{"formula": "H/Si₀.₅Ge₀.₅(100)-(2×1) with two H per dimer, one on each atom", "case": "N atom (in NH2; bonded to 2 H, and to Si of the surface) of reacted NH (turned into NH2 (with H from the slab, on Si)), adsorbed at an areal density of 0.82/nm²", "xc": "r2SCAN ΔSCF on r2SCAN+rVV10 geometries", "remark": "one random arrangement of the alloy; other products may be lower", "core-level N 1s binding energy (from the vacuum level of the adsorbate-free surface, calibrated to one measured line) [eV]": 403.07}
{"formula": "(101) surface of α-cristobalite SiO₂ with a single-silanol density of 4.9 nm⁻²", "case": "N atom (in C8H19HfN2O2; bonded to 2 C and Hf; one of 2 alike) of the adsorbed product of the step O-Hf(NEtMe)3* + AcOH → O-Hf(NEtMe)2(OAc)* + HNEtMe (earlier: Hf(NEtMe)4 binds at O-H and loses NEtMe as HNEtMe), adsorbed at an areal density of 0.61/nm²", "xc": "PBEsol ΔSCF on r2SCAN+rVV10 geometries", "remark": "its lab check passed, but had no case like this; the product may have lower forms", "core-level N 1s binding energy (from the vacuum level of the adsorbate-free surface, calibrated to one measured line) [eV]": 402.86}
{"formula": "unpassivated germanium (100) in the p(2×2) tilted-dimer structure", "case": "N atom (in NH; bonded to H, and to 2 Ge of the surface) of reacted NH (inserted into a surface Ge-Ge bond), adsorbed at an areal density of 0.78/nm²", "xc": "HSE06 ΔSCF on r2SCAN+rVV10 geometries", "remark": "other products may be lower", "core-level N 1s binding energy (from the vacuum level of the adsorbate-free surface, calibrated to one measured line) [eV]": 401.84}
{"formula": "bare Mo(110)", "case": "N atom (bonded to 2 C and Si, and to Mo of the surface) of intact adsorbed SiH3(NEt2), coverage 0.89 per nm²", "xc": "RPBE ΔSCF on r2SCAN+rVV10 geometries", "remark": "its lab check passed, but had no case like this; at best metastable, as a reacted form is lower", "core-level N 1s binding energy (from the Fermi level, calibrated to one measured line) [eV]": 398.71}
{"formula": "(001)-oriented monoclinic HfO₂ after surface hydroxylation (7.6 × 10¹⁴ OH/cm² in bridging sites)", "case": "N atom (bonded to 2 C, and to Hf of the surface) of intact adsorbed pyridine, adsorbed at an areal density of 0.95/nm²", "xc": "PBEsol ΔSCF on r2SCAN+rVV10 geometries", "remark": "its lab check passed, but had no case like this", "core-level N 1s binding energy (from the vacuum level of the adsorbate-free surface, calibrated to one measured line) [eV]": 404.98}
{"formula": "a-Al₂O₃/a-InGa₃Zn₂O₈ stack", "case": "added N atom (bonded to 1 H at 1.02 Å, 1 Ga at 1.88 Å, 1 Zn at 1.96 Å and 1 Al at 2.01 Å; 0.5 Å into the amorphous InGa3Zn2O8 from the interface) at N on O's site with added H (charge 0; 1.0 Å into the amorphous InGa3Zn2O8 from the interface) in a stack", "xc": "r2SCAN ΔSCF on HSE06 geometries", "remark": "atoms' shifts narrowly missed their lab check; one small model of the interface", "core-level N 1s binding energy (from the valence band maximum of amorphous InGa3Zn2O8, calibrated to one measured line) [eV]": 395.58}
{"formula": "bare GaN(10-10)", "case": "N atom (bonded to 2 C and Si, and to Ga of the surface) of intact adsorbed SiH3(NiPr2), coverage 1.01 per nm²", "xc": "r2SCAN ΔSCF on r2SCAN+rVV10 geometries", "remark": "its lab check passed, but had no case like this; at best metastable, as a reacted form is lower", "core-level N 1s binding energy (from the vacuum level of the adsorbate-free surface, calibrated to one measured line) [eV]": 404.56, "core-level N 1s binding-energy shift (relative to the substrate's own line) [eV]": 2.77, "initial-state part of the N 1s shift (relative to the substrate's own line) [eV]": 2.01, "final-state (screening) part of the N 1s shift (relative to the substrate's own line) [eV]": 0.76}
{"formula": "bare TiN(100) surface", "case": "surface N atom (bonded to 5 Ti, and to Si of the adsorbate; 0.3 Å above the adsorbate-free surface's top heavy atom) beside intact adsorbed SiMe2Cl2, adsorbed at an areal density of 0.86/nm²", "xc": "r2SCAN ΔSCF on r2SCAN+rVV10 geometries", "remark": "its lab check passed, but had no case like this; partly dissociated, with a bond stretched by over 18%; at best metastable, as a reacted form is lower", "core-level N 1s binding energy (from the Fermi level, calibrated to one measured line) [eV]": 397.57, "core-level N 1s binding-energy shift (relative to the substrate's own line) [eV]": 0.35, "initial-state part of the N 1s shift (relative to the substrate's own line) [eV]": 0.04, "final-state (screening) part of the N 1s shift (relative to the substrate's own line) [eV]": 0.31}
{"formula": "hydroxylated hexagonal La₂O₃(0001) (10.0 OH/nm²)", "case": "N atom (in C6H16N2Zr; bonded to 2 C and Zr; accepting an H bond from O; one of 2 alike) of the adsorbed product of the step O-H* + O-Zr(NEtMe)3* → (O)2Zr(NEtMe)2* + HNEtMe (earlier: Zr(NEtMe)4 binds at O-H and loses NEtMe as HNEtMe), adsorbed at an areal density of 0.83/nm²", "xc": "HSE06 ΔSCF on r2SCAN+rVV10 geometries", "remark": "its lab check passed, but had no case like this; one of several forms of this termination; the surface is metastable, as it has a lower form; the product may have lower forms; a little less sure, as it converged slowly", "core-level N 1s binding energy (from the vacuum level of the adsorbate-free surface, calibrated to one measured line) [eV]": 400.82}
{"formula": "β-Si₃N₄ (0001) surface without adsorbates", "case": "surface N atom (bonded to 3 Si, and to Hf of the adsorbate; level with the adsorbate-free surface's top heavy atom) beside reacted HfCp(NMe2)3 (split into C11H22HfN3 (on N and Si) and H (on N)), adsorbed at an areal density of 0.67/nm²", "xc": "PBEsol ΔSCF on r2SCAN+rVV10 geometries", "remark": "its lab check passed, but had no case like this; the surface is metastable, as it has a lower form; other products may be lower", "core-level N 1s binding energy (from the vacuum level of the adsorbate-free surface, calibrated to one measured line) [eV]": 402.84, "core-level N 1s binding-energy shift (relative to the substrate's own line) [eV]": 0.03}
{"formula": "bare AlN(10-10) surface", "case": "N atom (bonded to 2 C and Si, and to Al of the surface) of intact adsorbed SiH3(NMe2), adsorbed at an areal density of 1.08/nm²", "xc": "HSE06 ΔSCF on r2SCAN+rVV10 geometries", "remark": "its lab check passed, but had no case like this; at best metastable, as a reacted form is lower", "core-level N 1s binding energy (from the vacuum level of the adsorbate-free surface, calibrated to one measured line) [eV]": 403.96, "core-level N 1s binding-energy shift (relative to the substrate's own line) [eV]": 2.84}
{"formula": "monoclinic HfO₂(001)/amorphous SiO₂ stack", "case": "added N atom (bonded to 1 Si at 1.67 Å and 2 Hf at 2.10 Å; 0.3 Å into the monoclinic HfO2 from the interface) at an O vacancy with added N (charge -1; 0.3 Å into the monoclinic HfO2 from the interface) in a stack", "xc": "HSE06 ΔSCF", "remark": "atoms' shifts narrowly missed their lab check; one small model of the interface", "core-level N 1s binding energy (from the valence band maximum of monoclinic HfO2, calibrated to one measured line) [eV]": 392.59}
{"formula": "clean Cu(100)", "case": "N atom (in C6H18N3Sn; bonded to 2 C and Sn, and to Cu of the surface) of reacted Sn(NMe2)4 (split into C6H18N3Sn (on Cu) and C2H6N (on Cu)), adsorbed at an areal density of 0.99/nm²", "xc": "PBEsol ΔSCF on r2SCAN+rVV10 geometries", "remark": "its lab check passed, but had no case like this; other products may be lower", "core-level N 1s binding energy (from the Fermi level, calibrated to one measured line) [eV]": 398.19}
{"formula": "bare Cu₂O(111) surface", "case": "N atom (bonded to 2 C and Hf, and to Cu of the surface; one of 2 alike) of intact adsorbed HfCp(NMe2)3, adsorbed at an areal density of 0.81/nm²", "xc": "r2SCAN ΔSCF on r2SCAN+rVV10 geometries", "remark": "its lab check passed, but had no case like this; another termination may be more stable; the surface is metastable, as it has a lower form; partly dissociated, with a bond stretched by over 18%", "core-level N 1s binding energy (from the vacuum level of the adsorbate-free surface, calibrated to one measured line) [eV]": 403.22}
{"formula": "(-111)-oriented monoclinic ZrO₂ after surface hydroxylation (4.5 × 10¹⁴ OH/cm² in bridging sites)", "case": "N atom (bonded to 3 H, and to Zr of the surface; donating an H bond to O) of intact adsorbed NH3, adsorbed at an areal density of 0.75/nm²", "xc": "PBEsol ΔSCF on r2SCAN+rVV10 geometries", "remark": "its lab check passed, but had no case like this; a bond of the surface opens", "core-level N 1s binding energy (from the vacuum level of the adsorbate-free surface, calibrated to one measured line) [eV]": 404.30}
{"formula": "clean (010)-oriented NiSi surface (Pnma convention, b shorter than a and c)", "case": "N atom (bonded to H and 2 C, and to Si of the surface) of intact adsorbed pyrrole, adsorbed at an areal density of 0.89/nm²", "xc": "PBEsol ΔSCF on r2SCAN+rVV10 geometries", "remark": "its lab check passed, but had no case like this; the thin slab distorts; the surface is metastable, as it has a lower form", "core-level N 1s binding energy (from the Fermi level, calibrated to one measured line) [eV]": 400.65}
{"formula": "surface-hydroxylated (0001) α-Al₂O₃ (areal density of bridging OH = 15.3 nm⁻²)", "case": "N atom (in a molecule with no bond to the surface; bonded to 2 N; accepting an H bond from O) of intact adsorbed benzotriazole, adsorbed at an areal density of 0.73/nm²", "xc": "HSE06 ΔSCF on r2SCAN+rVV10 geometries", "remark": "its lab check passed, but had no case like this", "core-level N 1s binding energy (from the vacuum level of the adsorbate-free surface, calibrated to one measured line) [eV]": 405.04}
{"formula": "HfO₂ (monoclinic, (010) orientation) between TiN(001) electrode layers", "case": "N atom (bonded to 5 Ti at 2.10 to 2.18 Å and 1 Hf at 2.17 Å; 3.0 Å from the defect's centre; in the electrode's outer plane) at an N vacancy (in the electrode's outer plane) in a stack", "xc": "r2SCAN ΔSCF", "remark": "atoms' shifts narrowly missed their lab check; one small model of the interface; the stack has a lower, rebuilt form", "core-level N 1s binding energy (from the Fermi level, calibrated to one measured line) [eV]": 397.38, "core-level N 1s binding-energy shift (relative to the mean line inside the electrode without the defect) [eV]": 0.35}
{"formula": "bare Ta(110)", "case": "N atom (in C6H18HfN3; bonded to 2 C and Hf, and to Ta of the surface; one of 2 alike) of the adsorbed product of the step Hf(NMe2)4 → Hf(NMe2)3* + NMe2*, coverage 0.81 per nm²", "xc": "r2SCAN ΔSCF on r2SCAN+rVV10 geometries", "remark": "its lab check passed, but had no case like this; the product may have lower forms", "core-level N 1s binding energy (from the Fermi level, calibrated to one measured line) [eV]": 398.69}
{"formula": "W(110), with half a layer of O in threefold hollows (2×1)", "case": "N atom (in C2H6N; bonded to 2 C, and to 2 W of the surface) of the adsorbed product of the step SiMe3(NMe2) → SiMe3* + NMe2*, coverage 0.88 per nm²", "xc": "PBEsol ΔSCF on r2SCAN+rVV10 geometries", "remark": "its lab check passed, but had no case like this; the product may have lower forms", "core-level N 1s binding energy (from the Fermi level, calibrated to one measured line) [eV]": 398.69}
{"formula": "hydroxylated β-Ga2O3(010), with 5.8 terminal OH and 5.8 bridging OH per nm²", "case": "N atom (in C11H25HfN3; bonded to H, 2 C and Hf; donating an H bond to O) of reacted HfCp(NMe2)3 (turned into C11H25HfN3 (with H2 from the slab, on O)), coverage 0.73 per nm²", "xc": "HSE06 ΔSCF on r2SCAN+rVV10 geometries", "remark": "its lab check passed, but had no case like this; other products may be lower", "core-level N 1s binding energy (from the vacuum level of the adsorbate-free surface, calibrated to one measured line) [eV]": 405.04}
{"formula": "bare InAs(110) surface", "case": "N atom (in C6H18HfN3; bonded to 2 C and Hf; one of 3 alike) of the adsorbed product of the step Hf(NMe2)4 → Hf(NMe2)3* + NMe2*, adsorbed at an areal density of 0.64/nm²", "xc": "r2SCAN ΔSCF on r2SCAN+rVV10 geometries", "remark": "its lab check passed, but had no case like this; the product may have lower forms", "core-level N 1s binding energy (from the vacuum level of the adsorbate-free surface, calibrated to one measured line) [eV]": 402.84}
{"formula": "OH-terminated amorphous InGaZnO₄ (6.9 OH nm⁻²)", "case": "N atom (in C6H18N3Ta; bonded to 2 C and Ta; N-C 1.46 Å, N-Ta 1.94 Å) of the adsorbed product of the step O-H* + O-Ta(NMe2)4* → (O)2Ta(NMe2)3* + HNMe2 (earlier: Ta(NMe2)5 binds at O-H and loses NMe2 as HNMe2), adsorbed at an areal density of 0.86/nm²", "xc": "HSE06 ΔSCF on r2SCAN+rVV10 geometries", "remark": "its lab check passed, but had no case like this; one small patch, and a learned potential made the glass; the surface is metastable, as it has a lower form; the product may have lower forms", "core-level N 1s binding energy (from the vacuum level of the adsorbate-free surface, calibrated to one measured line) [eV]": 404.05}
{"formula": "bare TiO₂ anatase (101) surface", "case": "N atom (bonded to 3 H, and to Ti of the surface) of intact adsorbed NH3, adsorbed at an areal density of 0.86/nm²", "xc": "HSE06 ΔSCF on r2SCAN+rVV10 geometries", "core-level N 1s binding energy (from the vacuum level of the adsorbate-free surface, calibrated to one measured line) [eV]": 405.96}
{"formula": "a-HfO₂/a-In₂O₃ stack", "case": "added N atom (bonded to 1 In at 2.07 Å and 3 Hf at 2.12 to 2.25 Å; 1.5 Å into the amorphous HfO2 from the interface) at an O vacancy with 2 N in place of 2 O beside it (charge +3; spin moment 1 μB; 1.0 Å into the amorphous In2O3 from the interface) in a stack", "xc": "r2SCAN ΔSCF on HSE06 geometries", "remark": "atoms' shifts narrowly missed their lab check; one small model of the interface; the mean of any spin-split line; includes a wider rearrangement of the stack; an unsure alignment; atoms move off their sites; the defect has rebonded away from its first site", "core-level N 1s binding energy (from the valence band maximum of amorphous In2O3, calibrated to one measured line) [eV]": 394.34}
{"formula": "SiO2 on the polar faces of 4H-SiC (model 4)", "case": "added N atom (bonded to 2 H at 1.01 Å and 1 C at 1.43 Å; 0.6 Å into the amorphous SiO2 from the interface at the Si face (0001) of 4H-SiC) at a regular C-C bond with added NH (charge 0; 0.1 Å into the 4H-SiC from the interface at the Si face (0001) of 4H-SiC) in a stack", "xc": "PBEsol ΔSCF on HSE06 geometries", "remark": "atoms' shifts narrowly missed their lab check; one small model of the interface; a bond of the stack has broken; the named bond stays whole, and another breaks", "core-level N 1s binding energy (from the valence band maximum of 4H-SiC, calibrated to one measured line) [eV]": 397.34}
{"formula": "TaN(100) (cubic, clean, distorted)", "case": "N atom (bonded to 2 C and Zr, and to Ta of the surface; N-C 1.47 Å, N-Zr 2.19 Å, N-surface Ta 2.31 Å) of intact adsorbed ZrCp(NMe2)3, adsorbed at an areal density of 0.65/nm²", "xc": "r2SCAN ΔSCF on r2SCAN+rVV10 geometries", "remark": "its lab check passed, but had no case like this; the thin slab distorts; the surface is metastable, as it has a lower form; the slab is probably too thin, so it may be 0.4 eV off", "core-level N 1s binding energy (from the Fermi level, calibrated to one measured line) [eV]": 399.65, "core-level N 1s binding-energy shift (relative to the substrate's own line) [eV]": 1.23, "initial-state part of the N 1s shift (relative to the substrate's own line) [eV]": 0.22, "final-state (screening) part of the N 1s shift (relative to the substrate's own line) [eV]": 1.01}
{"formula": "unpassivated silicon (100) in the p(2×2) tilted-dimer structure", "case": "N atom (in C2H6N; bonded to 2 C, and to Si of the surface) of the adsorbed product of the step Ti(NMe2)4 → Ti(NMe2)3* + NMe2*, adsorbed at an areal density of 0.85/nm²", "xc": "r2SCAN ΔSCF on r2SCAN+rVV10 geometries", "remark": "its lab check passed, but had no case like this; the product may have lower forms", "core-level N 1s binding energy (from the vacuum level of the adsorbate-free surface, calibrated to one measured line) [eV]": 403.34}
{"formula": "bare MgO(100) surface", "case": "N atom (bonded to 2 C and Sn) of intact adsorbed Sn(NMe2)4, adsorbed at an areal density of 0.71/nm²", "xc": "r2SCAN ΔSCF on r2SCAN+rVV10 geometries", "remark": "its lab check passed, but had no case like this", "core-level N 1s binding energy (from the vacuum level of the adsorbate-free surface, calibrated to one measured line) [eV]": 402.15}
{"formula": "a-HfO₂/a-InGa₃Zn₂O₈ stack", "case": "added N atom (bonded to 3 Hf at 2.01 to 2.09 Å; 1.0 Å into the amorphous HfO2 from the interface) at an O vacancy with added N (charge -1; 1.0 Å into the amorphous HfO2 from the interface) in a stack", "xc": "HSE06 ΔSCF", "remark": "atoms' shifts narrowly missed their lab check; one small model of the interface", "core-level N 1s binding energy (on a scale that puts the mean O 1s line of the amorphous HfO2 at 531 eV, calibrated to one measured line of each element) [eV]": 396.14}
{"formula": "clean Co(0001)", "case": "N atom (bonded to N) of intact adsorbed N2, adsorbed at an areal density of 1.19/nm²", "xc": "r2SCAN ΔSCF on r2SCAN+rVV10 geometries", "core-level N 1s binding energy (from the Fermi level, calibrated to one measured line) [eV]": 398.82}
{"formula": "ZnO(0001) (wurtzite, hydroxylated, 5.6 bridging OH/nm²)", "case": "N atom (in H3N2; bonded to H and N, and to 2 Zn of the surface) of the adsorbed product of the step OH* + N2H4 → NHNH2* + H2O, adsorbed at an areal density of 0.92/nm²", "xc": "PBEsol ΔSCF on r2SCAN+rVV10 geometries", "remark": "the slab has an unscreened polarization field; the slab's own field lowers the top's lines by roughly 0.2 eV against the substrate's; the product may have lower forms", "core-level N 1s binding energy (from the vacuum level of the adsorbate-free surface, calibrated to one measured line) [eV]": 402.27}